Computed values

Te incorporated on the As sublattice (next to 3 Ga and 1 In) in trigonal GaIn3PAs3 (P3m1, trigonal) (1/12 substitution) was studied in r²SCAN, where its lattice constant a equals 4.246 Å, its cell parameter along the c axis equals 13.83 Å, its mean dopant-site bond length (CN = 4) equals 2.815 Å and its change in average atomic volume equals 2.370 %.

YSc4Ir5 (P4/mmm) was studied in SevenNet-l3i5 (machine-learned potential) (remark: without LO-TO splitting), where its highest-frequency Γ mode without LO–TO splitting equals 308 1/cm.

The (10-10) surface of La6ZnBi2 (P-62m) (22.4 Å film) was studied in r²SCAN, where its DOS within ~0.2 eV of EF equals 1.449 states/eV per atom.

orthorhombic SnFe2PbO6 (Pmn2_1, orthorhombic) was studied in HSE06 (remark: not the ground state; doubtful), where its calculated band gap Eg equals 1.9 eV.

The neutral Ti vacancy (next to 3 C and 3 N) in rhombohedral Ti2Hf2CN3 (R3m, rhombohedral) (relative to the pure elements, supercell of 32 atoms) was studied in PBEsol, where its ΔEf equals 6.0 eV.

The (100) surface of tetragonal Ru2CaC2 (I4/mmm, tetragonal) (5.7-Å-thick slab) was studied in r²SCAN, where its average distance from each atom to its closest neighbor equals 2.113 Å, its separation of the film's two opposite outermost atomic planes equals 4.285 Å and its minimum nearest-neighbour distance equals 1.930 Å.

The (100) surface of tetragonal Ga2Y2Mg (P4/mbm, tetragonal) (3.7-Å-thick slab) was studied in PET-OMAD-S (machine-learned potential), where its E_surf equals 1.3 J/m².

A two-dimensional (2D) nanosheet of trigonal NiTa2S4 (P-3m1, trigonal) (1 layer thick) was studied in rVV10, where its DOS within ~0.2 eV of EF equals 0.534 states/eV per atom, its spin polarisation in the vicinity of the Fermi level equals 27.73 %, its largest atomic spin magnetic moment equals 0.415 Bohr magnetons, its E_MAE (easy axis > 0) equals -0.034 meV atom⁻¹, its magnetocrystalline anisotropy energy per unit film area (positive for an easy axis) equals -0.389 mJ/m² and its orbital moment m_orb of the most strongly magnetic element equals 0.040 Bohr magnetons.